Calculated properties

Crystal & System & Method & Remark & Result \\
\hline
amorphous SiO2 with 4.1 OH/nm² & MoO2Cl2 adsorbed on a full inhibitor layer of phenol (bound by phenol + OH* → C6H5O* + H2O; 4.1 per nm²), 1.45 nm² cell, gas at 10 Pa & transition-state theory on optB88-vdW//r2SCAN+rVV10 & not checked against measurements; one patch of a glass that a learned potential made; the slab has a lower form; with estimated vibrations & log10(θ) at adsorption-desorption equilibrium for the intact molecule, 400 °C, reactions ignored -8.8 \\
W(110) (clean surface) & reaction [C4H9S]* + AlCl3 → Cl* + [C4H9S]AlCl2* at a full inhibitor layer of butanethiol (bound by BuSH → C4H9S* + ½ H2; 6.1 per nm²), less one molecule per cell,, 1.48 nm² cell, gas at 10 Pa & transition-state theory on optB88-vdW//r2SCAN+rVV10 & not checked against measurements; from a constrained structure, not a true saddle; other bonds change too; the reference layer relaxed to a lower form; the top may be a constrained point on the way into the layer; with estimated vibrations & log10(net TOF / s⁻¹) at 150 °C, without competing reactions -0.3; log10(net TOF / s⁻¹) at 250 °C, without competing reactions -0.6; log10(net TOF / s⁻¹) at 350 °C, without competing reactions -2.4 \\
bare TiN(100) & reaction Y(MeCp)3 → Y(MeCp)2* + MeCp* (Y(MeCp)3 = tris(methylcyclopentadienyl)yttrium) at a full inhibitor layer of butanethiol (bound by BuSH → C4H9S* + ½ H2; 5.6 per nm²), less one molecule per cell,, 1.78 nm² cell, gas at 10 Pa & transition-state theory on r2SCAN+rVV10 & not checked against measurements; a surface atom is drawn up, over an unknown barrier; from a constrained structure, not a true saddle; its electronic state is in doubt; the final products' energy is unknown; the reference layer relaxed to a lower form; with estimated vibrations & log10(net TOF / s⁻¹) at 150 °C, without competing reactions -86.8; log10(net TOF / s⁻¹) at 250 °C, without competing reactions -70.7; log10(net TOF / s⁻¹) at 350 °C, without competing reactions -59.7 \\
bare Ru(0001) & HfCl4 adsorbed on a full inhibitor layer of acetone (bound by acetone → C3H5O* + ½ H2; 4.4 per nm²), less one molecule per cell,, 1.57 nm² cell, gas at 10 Pa & transition-state theory on rev-vdW-DF2//r2SCAN+rVV10 & not checked against measurements; with estimated vibrations & log10(θ) at adsorption-desorption equilibrium for the intact molecule, 250 °C, reactions ignored -3.2 \\
amorphous Ta2O5 with 4.7 OH/nm² & (1,3-cyclohexadiene)(p-cymene)ruthenium adsorbed, 1.27 nm² cell & transition-state theory on optB88-vdW//r2SCAN+rVV10 & not checked against measurements; one patch of a glass that a learned potential made; the slab has a lower form & Arrhenius activation energy of molecular desorption at 250 °C 1.51 eV; log10 of the rate coefficient for molecular desorption in s⁻¹ at 150 °C 1.1; log10 of the rate coefficient for molecular desorption in s⁻¹ at 250 °C 4.6; log10 of the rate coefficient for molecular desorption in s⁻¹ at 350 °C 6.9; log10 of the rate coefficient for molecular desorption in s⁻¹ at 450 °C 8.5 \\
amorphous HfO2 with 6.7 OH/nm² & reaction O-H* + Hf(OiPr)4 → O-Hf(OiPr)3* + iPrOH (Hf(OiPr)4 = tetraisopropoxohafnium), 2.39 nm² cell, gas at 10 Pa & transition-state theory on rev-vdW-DF2//r2SCAN+rVV10 & not checked against measurements; one patch of a glass that a learned potential made & Arrhenius activation energy for desorption of the gaseous product at 250 °C 0.62 eV; decadic logarithm of the rate constant for release of the gaseous product from the surface in s⁻¹ at 250 °C 11.4 \\
H-capped germanium (100)-(2×1) surface, one H on each atom of the dimers & reaction Ru(tmm)(CO)3 → Ru(tmm)(CO)2* + CO (Ru(tmm)(CO)3 = tricarbonyl(trimethylenemethane)ruthenium), 1.28 nm² cell, gas at 10 Pa & transition-state theory on HSE06-D3(BJ)//r2SCAN+rVV10 & r2SCAN+rVV10 missed its lab check on sticking probabilities; with estimated vibrations & log10[k(250 °C)/s⁻¹] for the adsorbed precursor state reacting -1.3 \\
clean C54-TiSi2(001) & H2 adsorbed on a full inhibitor layer of pyridine (bound by pyridine → C5H4N* + H*; 3.8 per nm²), 1.57 nm² cell & r2SCAN+rVV10 & this method missed its lab check on layers' densities and losses; the slab has a lower form & non-dissociative adsorption energy (negative if bound) -0.14 eV \\
Si(100)-(2×1), with one Cl on each dimer atom & reaction Cl* + MoOCl4 → MoOCl5* (bound by one of its O in the place of that Cl), 1.18 nm² cell & r2SCAN+rVV10 & not checked against measurements & reaction energy to the adsorbed products, relative to the separated reactants -0.05 eV \\
amorphous Al2O3 with 7.2 OH per nm² & MoO2Cl2 adsorbed on a full inhibitor layer of butanoic acid (bound by nPrCOOH + OH* → C4H7O2* + H2O; 4.5 per nm²), less one molecule per cell,, 1.11 nm² cell & r2SCAN+rVV10 & one patch of a glass that a learned potential made; the reference layer relaxed to a lower form; the slab has a lower form & closest O···H contact, O of the molecule to H of the surface 1.80 Å; minimum Mo(molecule)–O(inhibitor) distance 2.10 Å; z-position of the precursor Mo relative to the top heavy atom of the undisturbed layer -1.5 Å; Bader net charge of the adsorbate -0.15 e \\
β-Si3N4(0001) slab with surface densities of 6.0 nm⁻² for Cl and 6.0 nm⁻² for NH & reaction N-H* + RuCp2 → N-Ru(C5H5)* + CpH (RuCp2 = bis(cyclopentadienyl)ruthenium), 1.50 nm² cell, gas at 10 Pa & transition-state theory on rev-vdW-DF2//r2SCAN+rVV10 & this method missed its lab check on sticking probabilities; a higher saddle may lie on the way & Arrhenius activation energy referenced to the adsorbed state at 250 °C 4.56 eV; log10[k(250 °C)/s⁻¹] for the adsorbed precursor state reacting -31.3; log10 of the fraction of impinging molecules that react at 250 °C -44.8 \\
Cu(111) (clean surface) & bis(ethylbenzene)molybdenum adsorbed, 1.48 nm² cell & transition-state theory on r2SCAN+rVV10 & a structure isn't fully relaxed; crowded by its periodic images; the adsorbed molecule is an ion & Arrhenius activation energy of molecular desorption at 250 °C 1.53 eV; lg(A/s⁻¹) for desorption of the undissociated molecule, T = 250 °C 17.6; log10 of the rate coefficient for molecular desorption in s⁻¹ at 150 °C -0.6; log10 of the rate coefficient for molecular desorption in s⁻¹ at 250 °C 2.9; log10 of the rate coefficient for molecular desorption in s⁻¹ at 350 °C 5.2; log10 of the rate coefficient for molecular desorption in s⁻¹ at 450 °C 6.9 \\